Formula	Space group	Functional	Energy of mixing from CsRb2Au3Sb2 and CsRb2Au3As2 in the R-3m structure [meV/atom]
AsAu3CsRb2Sb	#8	N12	2.363